DFT results

r2SCAN gives the yttrium scandium nitride YSc2N (R-3m, No. 166) an elastic constant C11 of 166 GPa, an elastic constant C12 of 57.6 GPa, an elastic constant C13 of 23.7 GPa, an elastic constant C33 of 155 GPa, an elastic constant C44 of 18.0 GPa and an elastic constant C14 of 6.9 GPa.

r2SCAN predicts that the La-Ir-Zn compound La2IrZn2 (C2/m, No. 12) has an elastic constant C46 of 3.6 GPa.

r2SCAN+U predicts that PbV2O10P2 (P2_1/c, No. 14) has an elastic constant C46 of -5.5 GPa.

r2SCAN predicts that the Ca-Pd-Ga compound Ca4PdGa3 (Pmm2, No. 25) has an elastic constant C11 of 44.0 GPa, an elastic constant C12 of 34.4 GPa, an elastic constant C13 of 32.5 GPa, an elastic constant C22 of 87.0 GPa, an elastic constant C23 of 24.2 GPa and an elastic constant C33 of 65.4 GPa.